DFT results

formula & symmetry & system & theory & remark & E$_{vac}$ − E$_{CBM}$ [eV] & expt. \\
\hline
ordered Mg$_{0.75}$Zn$_{0.25}$O & R$\bar{3}$m & (11$\bar{2}$0) surface, 4.5 Å thin film & GGA-PBE & - & 3.74 & - \\
ZrSiC$_2$ & R3m & (11$\bar{2}$0) surface, 9.9 Å thin film & DFT-LDA & - & 3.19 & - \\
Pb5S3SeTe & R3m & (11-20) surface, 4.3 Å film & HSEsol & - & 3.06 & - \\
InGa$_3$As$_2$Sb$_2$ & P3m1 & (11$\bar{2}$0) surface, 4.3 Å thin film & GGA-PBE & - & 3.73 & - \\
Ge5STe4 & Cm & (010) surface, 6.2 Å film & DFT-LDA & - & 4.46 & - \\
α-LiIO$_3$ & - & (10$\bar{1}$0) surface, 9.4 Å thin film & WC & - & 2.96 & - \\
thorite (ThSiO$_4$) & - & (110) surface, 10.1 Å thin film & DFT-LDA & - & 3.19 & - \\
ZnI$_2$ & P4$_2$/nmc & freestanding sheet, thickness 1 layer & DFT-LDA & - & 3.29 & - \\
AlN & P$\bar{6}$m2 & freestanding sheet, 4-layer & DFT-LDA & doubtful & 3.56 & AlN (phase not stated): electron affinity = 1.9 eV (clean surface, approximate) \\
TiGeO$_4$ & Cmmm & (010) surface, 6.5 Å thin film & GGA-PBEsol & - & 6.24 & - \\
cuprite (Cu$_2$O) & - & (111) surface, 7.5 Å thin film & PBE+U & - & 4.17 & Cu2O (cuprite, Pn-3m): electron affinity = 3.1 eV (300 K, approximate) \\
YAl2N3 & P21/m & (100) surface, 16.7 Å film & r2SCAN+SOC & - & 2.80 & - \\
Li2MnO2F & Cc & (010) surface, 8.7 Å film & GGA-PBEsol & - & 3.89 & - \\
Ga2AlPAs2 & Cm & (010) surface, 5.9 Å film & HSE06@PBE & - & 4.67 & - \\
ordered GeSe$_{0.5}$Te$_{0.5}$ & P2$_1$/m & freestanding sheet, 2-layer & DFT-LDA & - & 3.69 & - \\
wolframite-type InNbO$_4$ & - & (001) surface, 7.8 Å thin film & GGA-PBE & - & 4.10 & - \\
corundum-type In$_2$S$_3$ & - & (0001) surface, 11.6 Å thin film & WC & - & 5.87 & - \\
Cd$_2$PCl & P3m1 & (11$\bar{2}$0) surface, 4.3 Å thin film & HSE03 & - & 3.49 & - \\
Si$_3$GeSn$_2$ & Imm2 & (100) surface, d$_{slab}$ = 6.2 Å, hydrogen termination & RPBE & - & 3.59 & - \\
HfO2 & Pca21 & (100) surface, 7.8 Å film & GGA-PBEsol & - & 3.10 & HfO2 (phase not stated): electron affinity = 2.7 eV \\
MgSiO3 & C2/m & (100) surface, 20.7 Å film & GGA-PBEsol & - & 3.26 & - \\
ordered Ga$_{0.4}$Al$_{0.6}$As & Cm & (11$\bar{2}$0) surface, 6.0 Å thin film & r²SCAN & - & 4.89 & - \\
GeSe$_2$ & Fdd2 & (010) surface, 15.5 Å thin film & PBE+D3 & - & 4.35 & - \\
ordered PbS$_{0.5}$Se$_{0.5}$ & R$\bar{3}$m & (11$\bar{2}$0) surface, 8.6 Å thin film & GGA-PBE & - & 3.43 & - \\